At the r2SCAN ΔSCF on r2SCAN+rVV10 geometries level, a C atom (in C10H8Co; bonded to H, 2 C and Co; one of 8 alike) of reacted CoCp2 (split into C10H8Co (on Co) and 2 × H (on Co)) on bare Co(0001) (coverage 1.19 per nm²) (remark: its lab check passed, but had no case like this; other products may be lower) shows a C 1s core-level binding energy relative to E$_F$ (calibrated against one experimental peak) of 284.56 eV.
According to ωB97X-D3(BJ), gaseous InF2Cl⁻ (doublet, anion of: chlorodifluoroindium) has a harmonic vibrational frequency of mode 1 of 6 (ascending order) of 102 cm⁻¹, a harmonic vibrational frequency of mode 2 of 6 (ascending order) of 124 cm⁻¹, a harmonic vibrational frequency of mode 3 of 6 (ascending order) of 148 cm⁻¹, a harmonic vibrational frequency of mode 4 of 6 (ascending order) of 288 cm⁻¹, a harmonic vibrational frequency of mode 5 of 6 (ascending order) of 487 cm⁻¹ and a harmonic vibrational frequency of mode 6 of 6 (ascending order) of 493 cm⁻¹.
According to r2SCAN+rVV10, (Zn, Ti)-codoped w-AlN with Zn on 8.33% and Ti on 8.33% of cation sites (0 GPa, Al$_{40}$Zn$_4$Ti$_4$N$_{48}$ quasirandom supercell, single configuration) (remark: this method missed its lab check) has an ordinary component of the high-frequency dielectric tensor, E ⊥ c of 4.70 and an ion-clamped dielectric constant parallel to c of 5.10.
At the transition-state theory on r2SCAN+rVV10 level, the reaction EtOH → OEt* + H* (by O-H scission, with the H going to the surface's N; EtOH = ethanol) on bare TiN(100) slab (at a gas pressure of 10 Pa, in a 1.16 nm² simulation cell) (remark: this method missed its lab check on sticking probabilities; the product can fall back, so it assumes a further step that takes 1 s) shows a log10 of the net rate per site in s⁻¹ at 150 °C, ignoring competing reactions of -2.5, a log10 of the net rate per site in s⁻¹ at 250 °C, ignoring competing reactions of -4.4, a log10 of the net rate per site in s⁻¹ at 350 °C, ignoring competing reactions of -5.7 and a log10 of the net rate per site in s⁻¹ at 450 °C, ignoring competing reactions of -6.6.
At the rev-vdW-DF2 level, NiCp2 adsorbed on Ni/Si-terminated NiSi(010) (axes b < a < c) (remark: this method missed its lab check on binding energies) shows a G$_{ads}$ (harmonic), 10 Pa, 200 °C of -0.63 eV, a G$_{ads}$ (harmonic), 10 Pa, 300 °C of -0.33 eV and a G$_{ads}$ (harmonic), 10 Pa, 400 °C of -0.03 eV.
According to LAK on r2SCAN geometries, a Zn atom (bonded to 4 O at 1.92 to 1.99 Å) in amorphous indium zinc oxide with an atomic In:Zn ratio of 1:3 (quenched, defect-free, sample ID 3) (remark: such values missed their lab check; a learned potential made the glass) has a ⁶⁷Zn quadrupolar coupling constant C_Q of -15.1 MHz.
At the PBEsol level, the 180° domain wall on (21-30) in wurtzite GaP (an IDB* with a kink every 2½ cells, whose step moves those kinks, at +3% biaxial strain across the polar axis) (remark: not checked against measurements) shows an activation energy per unit area for moving the entire domain wall one step of 160.6 mJ/m² and a ΔP across the domain wall of 179.5 μC/cm2.
At the optB86b-vdW on r2SCAN geometries level, dissolved Sn in RuAl (Pm-3m) (rich limits set by the pure elements or spontaneous vacancies, ignoring other compounds) (remark: the same calculation in r2SCAN missed its lab check; this route is in doubt) shows a Q (V_Al mechanism, equilibrium, Ru-rich, from the most stable site) of 5.27 eV and an activation energy for Al-vacancy-mediated diffusion at equilibrium under Al-rich conditions, referenced to the most stable site of 7.84 eV.
At the HSE06 level, Fe on Zr's site in monoclinic ZrO2 (P21/c) (charge +1, spin 5/2, about C1 symmetry, nucleus: O with 1 Fe at 2.22 Å and 2 Zr at 2.25 to 2.28 Å, 2.22 Å from the atom with the most spin) shows a ¹⁷O isotropic hyperfine coupling constant of -18.3 MHz, a ¹⁷O anisotropic HFCC A$_{aniso}$ (A∥ = A$_{iso}$ + 2A_aniso) of -24.5 MHz, a quadrupolar coupling constant χ of oxygen-17 of -14.7 MHz, an asymmetry of the EFG tensor of 0.20, a local spin population from Voronoi analysis of 0.959 electrons and a spin-up minus spin-down s occupation in the atom's PAW sphere of 0.018 electrons.
According to r²SCAN, an In atom (bonded to 6 O at 2.10 to 2.29 Å) in amorphous indium gallium zinc oxide with an atomic ratio of In:Ga:Zn = 2:1:1 (quenched, defect-free, sample ID 6) (remark: such values missed their lab check, which had only other elements; a learned potential made the glass) has an indium-115 quadrupolar coupling C_Q of 130 MHz and an asymmetry η$_Q$ of the quadrupole coupling tensor of 0.62.
According to r2SCAN+rVV10, monoclinic (P21/c) ZrO2 with Si on 6.25% of the cation sites and uncompensated vacancies on 3.12% of the O sites (stress-free, one quasi-random Zr30Si2O62 cell) has a mean Born dynamical charge of Si of 2.99 e, a mean Born dynamical charge of Zr of 5.31 e and a mean Born dynamical charge of O of -2.67 e.
At the PBEsol level, interstitial O at the coincidence interface of C54 TiSi2(001) with Ta-terminated WC-type TaN(0001) (1 solute per 1.38 nm², 7:19 surface-cell coincidence, twist 4.2°, TaN strain -1.2% and -1.8%, axes set so that a < b < c) (remark: the same calculation in r2SCAN missed its lab check; an idealized interface, with no sites tried inside the TaN; the conductor would break within itself first) shows a Δ(2γ_int) per solute atom in the Rice-Wang model, solute on the TaN fracture surface (negative = embrittling) of -2.23 eV.
According to HSE06+rVV10 on r2SCAN+rVV10 geometries, one Ni atom on free-standing pristine monolayer 1T-SnS2 (remark: not checked against measurements) has a ΔE‡ for passage through the sheet, relative to the landing site of 2.01 eV.
At the r2SCAN + T-matrix and Boltzmann transport level, F on As's site in cubic BAs (F-43m) (charge -1, 1 unpaired electron, F relaxed off the site, no free-carrier scattering, 1e20 defects/cm³) (remark: this method missed its lab check on dopants that give free carriers; leaves out scattering by the defect's spin or reorientation) shows a κ$_{lat}$(200 K) of 143 W/mK, a κ$_{lat}$(400 K) of 87.8 W/mK and a κ$_{lat}$(600 K) of 70.2 W/mK.
At the r2SCAN ΔSCF level, the O atom (of those within 4 Å) whose 1s level changes most at an O vacancy (charge +2) in amorphous indium zinc oxide with an atomic In:Zn ratio of 2:1 (remark: not checked against measurements; a learned potential made the glass; some sites include a lasting rearrangement of the glass) shows a 1σ width of the O 1s core-level shift (CLS) distribution for 8 sites of 0.35 eV.
According to LAK ΔSCF on r2SCAN geometries, an O atom (neighbours Ga at 1.92 Å (which has 4 O), Zn at 1.99 Å (4 O), Zn at 2.06 Å (4 O), In at 2.28 Å (6 O); 2.36 Å from the defect) at an O vacancy holding one H (charge +1; as H on metal; the missing O was bonded to 2 Ga and 1 Zn; nearest metals Ga at 1.7 Å, Ga at 1.9 Å, Zn at 2.0 Å, In at 3.2 Å and Zn at 3.4 Å) in amorphous indium gallium zinc oxide with an atomic ratio of In:Ga:Zn = 1:1:2 (remark: not checked against measurements; a learned potential made the glass; without the cell's charged background, about 0.2 eV higher per unit of positive charge) has an O 1s core-level shift (CLS) from the mean O binding energy in the pristine film of 0.36 eV.